Simulation summary

hexagonal YIrBi [P-62m, #189] / r2SCAN meta-GGA / mean interband ε2 from 800 to 2500 nm 23
hexagonal Mg4Rh2GeSi [P-6m2, #187] / r2SCAN meta-GGA / mean interband ε2 from 800 to 2500 nm 17
tetragonal CaRuSn4 [I4/mcm, #140] / r2SCAN meta-GGA / mean interband ε2 from 800 to 2500 nm 27
rhombohedral BaAu5 [R32, #155] / r2SCAN meta-GGA / mean interband ε2 from 800 to 2500 nm 34
hexagonal Ti6AlSb2 [P-62m, #189] / r2SCAN meta-GGA / mean interband ε2 from 800 to 2500 nm 42
Pt6GaAl [P4/mmm] / r2SCAN meta-GGA / mean interband ε2 from 800 to 2500 nm 23
tetragonal Pd2AgZn2 [P4/mbm, #127] / r2SCAN meta-GGA / mean interband ε2 from 800 to 2500 nm 26
tetragonal ScIrPtIn [I-4m2, #119] / r2SCAN meta-GGA / mean interband ε2 from 800 to 2500 nm 18